First-principles data

[r²SCAN] Cs₂(PF₆)F₂ (C2/m): mean Cs Bader volume = 36.7 Å³, mean P Bader volume = 2.1 Å³, mean F Bader volume = 16.1 Å³
[r²SCAN] Ta₂Pt₉Al (P4/mmm): mean Ta Bader volume = 11.7 Å³, mean Pt Bader volume = 17.2 Å³, mean Al Bader volume = 6.0 Å³
[r2SCAN+rVV10] La₆Bi₂SbSe₃ (C2/m): mean La Bader volume = 24.3 Å³, mean Bi Bader volume = 44.4 Å³, mean Sb Bader volume = 43.2 Å³, mean Se Bader volume = 34.8 Å³
[r²SCAN] Ba₄SrCa₂ (R3̄m): mean Ba Bader volume = 52.6 Å³, mean Sr Bader volume = 53.9 Å³, mean Ca Bader volume = 62.3 Å³
[r²SCAN] NiMn₂N₂ (I4/mmm): mean Ni Bader volume = 12.1 Å³, mean Mn Bader volume = 8.4 Å³, mean N Bader volume = 9.8 Å³
[r2SCAN+rVV10] Eu2PBr (R-3m): mean Eu Bader volume = 21.3 Å³, mean P Bader volume = 35.0 Å³, mean Br Bader volume = 35.7 Å³
[r²SCAN] EuHgSn (P6₃mc): mean Eu Bader volume = 21.6 Å³, mean Hg Bader volume = 29.9 Å³, mean Sn Bader volume = 31.4 Å³
[r2SCAN+rVV10] Cs₅ClF₄ (C2/m): mean Cs Bader volume = 35.9 Å³, mean Cl Bader volume = 35.4 Å³, mean F Bader volume = 18.4 Å³
[r²SCAN] Ca₃Pd₁₂Bi (P4/mmm): mean Ca Bader volume = 11.4 Å³, mean Pd Bader volume = 18.5 Å³, mean Bi Bader volume = 18.2 Å³
[r²SCAN] Ru₂GaGe (Fm3̄m): mean Ru Bader volume = 15.6 Å³, mean Ga Bader volume = 10.5 Å³, mean Ge Bader volume = 12.2 Å³
[r²SCAN] SrZn₄Si₂ (Cmmm): mean Sr Bader volume = 17.8 Å³, mean Zn Bader volume = 15.7 Å³, mean Si Bader volume = 21.6 Å³
[r2SCAN+rVV10] CaY₂Sb₂ (P4/mbm): mean Ca Bader volume = 16.0 Å³, mean Y Bader volume = 19.5 Å³, mean Sb Bader volume = 41.5 Å³
[r2SCAN+rVV10] Zn₂In₂S₅ (R3m): mean Zn Bader volume = 13.4 Å³, mean In Bader volume = 16.8 Å³, mean S Bader volume = 27.2 Å³
[r²SCAN] Hf₂CrB₂ (P4/mbm): mean Hf Bader volume = 12.6 Å³, mean Cr Bader volume = 13.7 Å³, mean B Bader volume = 12.5 Å³
[r²SCAN] Sc4Rh7Sb6 (Im-3m): mean Sc Bader volume = 11.3 Å³, mean Rh Bader volume = 19.3 Å³, mean Sb Bader volume = 22.0 Å³
[r2SCAN+U] SrNiF₄ (Cmcm): mean Sr Bader volume = 17.8 Å³, mean Ni Bader volume = 8.5 Å³, mean F Bader volume = 14.0 Å³